Computed values

compound, space group, case, theory, remark, result
MgTa2O6, Pbcn, electrons as charge carriers, HSE06 with spin–orbit coupling, -, Seebeck coefficient at 300 K (doping 1e+18 per cm³) -689 μV/K; Seebeck coefficient at 300 K (doping 1e+19 per cm³) -491 μV/K; Seebeck coefficient at 300 K (doping 1e+20 per cm³) -297 μV/K; Seebeck coefficient at 300 K (doping 1e+21 per cm³) -124 μV/K
C12H24CaCl2N6O7, C2, holes, HSE06 with spin–orbit coupling, -, Seebeck coefficient at 300 K (doping 1e+18 per cm³) 725 μV/K; Seebeck coefficient at 300 K (doping 1e+19 per cm³) 526 μV/K; Seebeck coefficient at 300 K (doping 1e+20 per cm³) 326 μV/K; Seebeck coefficient at 300 K (doping 1e+21 per cm³) 115 μV/K
Al2Si2O7, C2/c, electrons as charge carriers, HSE06 with spin–orbit coupling, -, Seebeck coefficient at 300 K (doping 1e+18 per cm³) -386 μV/K; Seebeck coefficient at 300 K (doping 1e+19 per cm³) -197 μV/K; Seebeck coefficient at 300 K (doping 1e+20 per cm³) -60 μV/K
arsenopyrite-type RhSb2, -, holes in the valence band, HSE06 with spin–orbit coupling, -, Seebeck coefficient at 300 K (doping 1e+18 per cm³) 245 μV/K; Seebeck coefficient at 300 K (doping 1e+19 per cm³) 248 μV/K; Seebeck coefficient at 300 K (doping 1e+20 per cm³) 112 μV/K; Seebeck coefficient at 300 K (doping 1e+21 per cm³) 44 μV/K
FeAsSe, P21/c, electrons as charge carriers, r2SCAN with spin–orbit coupling, "The undoped crystal's own electrons and holes change the coefficient by 10 μV/K or more up to 10¹⁹ per cm³ at 600 K and up to 10²⁰ at 900 K, and the second set's often at heavier doping and lower temperature too. Those values hang on the gap, and on giving electrons and holes the same relaxation time. r2SCAN usually makes a gap too narrow", Seebeck coefficient at 300 K (doping 1e+18 per cm³) -634 μV/K; Seebeck coefficient at 300 K (doping 1e+19 per cm³) -437 μV/K; Seebeck coefficient at 300 K (doping 1e+20 per cm³) -247 μV/K; Seebeck coefficient at 300 K (doping 1e+21 per cm³) -112 μV/K
6R-CaSi2, R-3m, electrons as charge carriers, r2SCAN with spin–orbit coupling, "The undoped crystal's own electrons and holes change the coefficient by 10 μV/K or more up to 10²¹ per cm³ at 300 K, up to 10²¹ at 600 K and up to 10²¹ at 900 K, and the second set's often at heavier doping and lower temperature too. Those values hang on the overlap, and on giving electrons and holes the same relaxation time. r2SCAN can close a real gap. HSE06 gives these bands no gap", Seebeck coefficient at 300 K (doping 1e+18 per cm³) -11 μV/K; Seebeck coefficient at 300 K (doping 1e+19 per cm³) -11 μV/K; Seebeck coefficient at 300 K (doping 1e+20 per cm³) -10 μV/K; Seebeck coefficient at 300 K (doping 1e+21 per cm³) -7 μV/K
KAs4O6I, P6/mmm, holes in the valence band, r2SCAN with spin–orbit coupling, -, Seebeck coefficient at 300 K (doping 1e+18 per cm³) 605 μV/K; Seebeck coefficient at 300 K (doping 1e+19 per cm³) 408 μV/K; Seebeck coefficient at 300 K (doping 1e+20 per cm³) 217 μV/K; Seebeck coefficient at 300 K (doping 1e+21 per cm³) 64 μV/K
Ba2CaB6O12, R-3c, electrons as charge carriers, r2SCAN with spin–orbit coupling, -, Seebeck coefficient at 300 K (doping 1e+18 per cm³) -422 μV/K; Seebeck coefficient at 300 K (doping 1e+19 per cm³) -230 μV/K; Seebeck coefficient at 300 K (doping 1e+20 per cm³) -78 μV/K